The (11-20) surface of SrGeTeO6 (space group P312) (5.1 Å film) was studied in DFT-HSE06, where its ionization potential equals 7.10 eV.

Within DFT-r2SCAN, Nb2Ni7 (space group C2/m) is found to have a formation energy of -0.24 eV/atom.

Within PET-OMat-S (machine-learned potential), CrRu2 (space group P63/mmc) is found to have a lowest optical phonon at the zone centre (negative if imaginary) of 139.0 cm⁻¹.

Within DFT (LDA), a neutral Zr-on-Ta antisite in ZrTaIr6 (space group P4/mmm) (32-atom cell) is found to have a density of states within about 0.4 eV of the Fermi level of 0.583 states/eV per atom.